formula & functional & spacing [Å] \\
\hline
CoAl(110) on ZrO2(110) (polar orthorhombic hafnia structure) & r2SCAN+rVV10 & 1.75 \\
AlPO4(10−12) (berlinite type)–TiN(001) interface & r2SCAN+rVV10 & 2.18 \\
Ir(111) on NaF(001) (rock salt structure) & r2SCAN+rVV10 & 3.03 \\
AlF3(11−20) (rhombohedral trifluoride type)–W(110) interface & r2SCAN+rVV10 & 2.04 \\
Pd(111) on Ga2O3(01−12) (corundum structure) & r2SCAN+rVV10 & 2.06 \\
Ni(001) on CeO2(111) (fluorite structure) & r2SCAN+rVV10 & 1.51 \\
TiO2(110) (brookite structure)–Ni(001) interface & r2SCAN+rVV10 & 1.49 \\
InTaO4(010) (wolframite type)–Ni(111) interface & r2SCAN+rVV10 & 1.82 \\
ZrO2(111) (baddeleyite structure)–Sb(0001) interface & r2SCAN+rVV10 & 2.56 \\
LaScO3(100) (orthorhombic perovskite type)–K(110) interface & r2SCAN+rVV10 & 2.50 \\
Cu(001) on Y2SiO5(−111) (X2 oxyorthosilicate structure) & r2SCAN+rVV10 & 1.99 \\
ZrO2(001) (baddeleyite structure)–AgMg(110) interface & r2SCAN+rVV10 & 1.69 \\
AlF3(01−12) (rhombohedral trifluoride type)–In(101) interface & r2SCAN+rVV10 & 2.57 \\
Rh(111) on ScPO4(100) (zircon structure) & r2SCAN+rVV10 & 2.05 \\
Ca-terminated CaTiO3(010) (orthorhombic perovskite type)–NiAl(110) interface & r2SCAN+rVV10 & 2.44 \\
ZrO2(−111) (baddeleyite structure)–Ni(111) interface & r2SCAN+rVV10 & 1.39 \\
Ca-terminated CaTiO3(010) (orthorhombic perovskite type)–Mo(110) interface & r2SCAN+rVV10 & 2.42 \\
Al2O3(0001) (corundum structure)–Bi(0001) interface & r2SCAN+rVV10 & 2.57 \\
LaInO3(100) (orthorhombic perovskite type)–Ag(111) interface & r2SCAN+rVV10 & 2.09 \\
Ca-terminated CaTiO3(010) (orthorhombic perovskite type)–Os(0001) interface & r2SCAN+rVV10 & 2.50 \\
TeO2(100) (paratellurite type)–Ag(001) interface & r2SCAN+rVV10 & 2.25 \\
TiO2(101) (rutile structure)–Ag(001) interface & r2SCAN+rVV10 & 2.14 \\
CaMoO4(001) (scheelite type)–Mo(110) interface & r2SCAN+rVV10 & 1.78 \\
Ag(001) on MgGa2O4(001) (spinel structure) & r2SCAN+rVV10 & 2.48 \\
KCl(001) (rock salt type)–TiAl(101) interface & r2SCAN+rVV10 & 2.41 \\
AlF3(01−12) (rhombohedral trifluoride type)–Sn(100) interface & r2SCAN+rVV10 & 2.83 \\
La2SiO5(100) (X1 oxyorthosilicate type)–Ni(001) interface & r2SCAN+rVV10 & 2.08 \\
YF3(010) (β-YF3 type)–Sn(100) interface & r2SCAN+rVV10 & 3.01 \\
Ir(001) on Na2O(111) (antifluorite structure) & r2SCAN+rVV10 & 2.81 \\
ZnO(11−20) (wurtzite type)–In(101) interface & r2SCAN+rVV10 & 2.12 \\
LaScO3(100) (orthorhombic perovskite type)–Ag(111) interface & r2SCAN+rVV10 & 2.23 \\
TiO2(101) (rutile structure)–Cr(110) interface & r2SCAN+rVV10 & 1.34 \\